- MoRh2Pt [Amm2, #38]: r2SCAN reflectance (λ = 450 nm) 72 %, reflectance (λ = 550 nm) 66 %, reflectance (λ = 633 nm) 65 %, reflectance (λ = 650 nm) 65 %
- La2Ir3ZnAs4 [P-4m2, #115]: r2SCAN lanthanum 5d occupation number per atom 2.3, lanthanum 5d band centre (filled states only, Fermi level at zero) -2.95 eV, lanthanum 4f occupation number per atom 0.2, lanthanum 4f band centre (filled states only, Fermi level at zero) -1.77 eV, iridium 5d occupation number per atom 8.0, iridium 5d band centre (filled states only, Fermi level at zero) -2.98 eV
- PtZn2Ga8 [C2/m]: r2SCAN ħω_p 5.50 eV, rms Fermi velocity ⟨v_F²⟩^(1/2) 8.47 ×10⁵ m/s, product of resistivity and mean free path 14.8 ×10⁻¹⁶ Ω m², plasma frequency along the direction where it is lowest 4.30 eV, ωp,max 6.70 eV, resistivity–mean free path product along the best axis 11.0 ×10⁻¹⁶ Ω m²
- Ac6WO12 [R-3, #148]: r2SCAN shifted to the HSE06 gap direct absorption onset at α = 1 μm⁻¹ 4.55 eV, calculated absorption threshold measured from the band-gap energy 0.08 eV, direct absorption onset at α = 10 μm⁻¹ 4.83 eV, α at 589 nm (direct transitions only) 0.00 per μm, ideal solar cell efficiency for a 0.5 μm thick absorber with direct absorption only 0.0 %
- RbLiRhF6 [P312]: r2SCAN energy above hull (E_hull) 33 meV/atom, energy of cohesion 3.86 eV per atom, density 3.51 g/cm^3
- Ca2Ce3PuN6 [C2/m, #12]: r2SCAN ħω_p 0.91 eV, rms Fermi velocity ⟨v_F²⟩^(1/2) 0.79 ×10⁵ m/s, product of resistivity and mean free path 54.1 ×10⁻¹⁶ Ω m², plasma frequency along the direction where it is lowest 0.82 eV, ωp,max 1.01 eV, resistivity–mean free path product along the best axis 38.4 ×10⁻¹⁶ Ω m²
- Cs2CdSnCl6 [Fm-3m]: r2SCAN+rVV10 Vzz(Cs) 0.00 ×10²¹ V/m², Vzz(Cd) 0.00 ×10²¹ V/m², Vzz(Sn) 0.00 ×10²¹ V/m², Vzz(Cl) 10.8 ×10²¹ V/m², ηQ(Cl) 0.00, magnitude of e²qQ/h at the Cl site 21.3 MHz
- Zr4WZn3 [P4/mmm]: r2SCAN enthalpy of formation -0.21 eV per atom
- VRhPd2 [Pmmn, #59]: r2SCAN average volume per atom 14.1 Å^3/atom
- thallium tetrachloroaluminate [Pnma, #62]: r2SCAN+rVV10 average volume of thallium atoms by Bader partitioning 32.7 Å^3, average volume of aluminum atoms by Bader partitioning 4.5 Å^3, average volume of chlorine atoms by Bader partitioning 32.9 Å^3
- K2PtCl6-type Cs2RhCl6: r2SCAN+rVV10 energy above hull (E_hull) 0.0 meV/atom, energy of cohesion 3.26 eV per atom, density 3.76 g/cm^3
- RbNiRhS3 [P2_1/m, #11]: r2SCAN Vzz(Rb) -5.05 ×10²¹ V/m², ηQ(Rb) 0.66, magnitude of e²qQ/h at the Rb site 16.3 MHz, maximum rubidium nuclear quadrupole resonance (NQR) frequency 8.73 MHz, Vzz(Ni) -4.28 ×10²¹ V/m², ηQ(Ni) 0.35
- ScNbCoRu [P4mm]: r2SCAN enthalpy of formation -0.39 eV per atom
- LaAgIn [P-62m, #189]: r2SCAN Vzz(La) 2.06 ×10²¹ V/m², ηQ(La) 0.80, magnitude of e²qQ/h at the La site 10.2 MHz, maximum lanthanum nuclear quadrupole resonance (NQR) frequency 2.05 MHz, Vzz(In) 6.96 ×10²¹ V/m², ηQ(In) 0.23
- ScHf5Zr6 [Cmmm, #65]: r2SCAN Vzz(Sc) 0.72 ×10²¹ V/m², ηQ(Sc) 0.64, magnitude of e²qQ/h at the Sc site 3.82 MHz, maximum scandium nuclear quadrupole resonance (NQR) frequency 0.783 MHz
- Zr5Cu4Al [P4/mmm]: r2SCAN zirconium 4d density of states at the Fermi energy per eV per zirconium atom 0.90, copper 3d density of states at the Fermi energy per eV per copper atom 0.12, aluminum 3p density of states at the Fermi energy per eV per aluminum atom 0.15